Simulation summary

crystal; symmetry; case; theory; remark; isotropic ⁷⁵As hyperfine coupling a [MHz]; axial ⁷⁵As hyperfine coupling b (A∥ = a + 2b) [MHz]
zinc-blende GaAs; F-43m; vacancy of As next to a vacancy of Ga, charge +1, spin 1/2, about Cs symmetry, nucleus: As with 3 Ga at 2.41 to 2.44 Å, 3.63 Å from the atom with the most spin, mean of 2 alike; PBEsol on HSE06 geometries; "sensitive to the k-mesh; the isotropic part lacks core polarization; in a test radical the isotropic part was over 25% off the all-electron value"; 95.1; 16.2